1. amorphous SiO2 with 4.1×10¹⁴ OH/cm², reaction [C2F3O2]* + Ru(tmm)(CO)3 → [C2F3O2]Ru(tmm)(CO)2* + CO (Ru(tmm)(CO)3 = tricarbonyl(trimethylenemethane)ruthenium) at a full inhibitor layer of CF3COOH (bound by CF3COOH + OH* → C2O2F3* + H2O; 3.4 per nm²), surface cell area 1.45 nm², p = 10 Pa: transition-state theory on rev-vdW-DF2//r2SCAN+rVV10 (remark: not checked against measurements; an unconfirmed saddle; one patch of a glass that a learned potential made; the slab has a lower form; with estimated vibrations) log10 of the site-normalized net reaction rate in s⁻¹ at 150 °C, with competing channels neglected -18.6, log10 of the site-normalized net reaction rate in s⁻¹ at 250 °C, with competing channels neglected -15.4, log10 of the site-normalized net reaction rate in s⁻¹ at 350 °C, with competing channels neglected -13.2
2. amorphous Si3N4 film surface with NH2 and NH site densities of 4.3 and 4.3 nm⁻², respectively, reaction N-H* + HfCp(NMe2)3 → N-Hf(C5H5)(NMe2)2* + HNMe2 (HfCp(NMe2)3 = (cyclopentadienyl)tris(dimethylamido)hafnium) at a full inhibitor layer of butanal (bound by butanal → C4H8O*; 0.9 per nm²), surface cell area 1.16 nm², p = 10 Pa: transition-state theory on rev-vdW-DF2//r2SCAN+rVV10 (remark: not checked against measurements; its edge-sharing tetrahedra may be unusually reactive; one patch of a glass that a learned potential made; the slab has a lower form; with estimated vibrations) log10 of the site-normalized net reaction rate in s⁻¹ at 150 °C, with competing channels neglected -1.9, log10 of the site-normalized net reaction rate in s⁻¹ at 250 °C, with competing channels neglected -2.4, log10 of the site-normalized net reaction rate in s⁻¹ at 350 °C, with competing channels neglected -2.7
3. clean (0001) facet of Ru, reaction [C6H17N2Si]* + RuCp2 → C5H5* + [C6H17N2Si]Ru(C5H5)* (RuCp2 = bis(cyclopentadienyl)ruthenium) at a full inhibitor layer of bis(dimethylamino)dimethylsilane (bound by SiMe2(NMe2)2 → SiC6H17N2* + ½ H2; 1.9 per nm²), surface cell area 1.57 nm², p = 10 Pa: transition-state theory on optB88-vdW//r2SCAN+rVV10 (remark: not checked against measurements; an unconfirmed saddle; the product can fall back, so it assumes a further step that takes 1 s; with estimated vibrations) log10 of the site-normalized net reaction rate in s⁻¹ at 150 °C, with competing channels neglected -18.9, log10 of the site-normalized net reaction rate in s⁻¹ at 250 °C, with competing channels neglected -17.9, log10 of the site-normalized net reaction rate in s⁻¹ at 350 °C, with competing channels neglected -17.2